Calculated properties

[PBE] Mo₃WS₄Te₄, freestanding sheet (remark: doubtful: the cell and its end members may not have kept one structure): ΔE_mix vs. isostructural 2D WSTe and 2D MoSTe = -2.185 meV/atom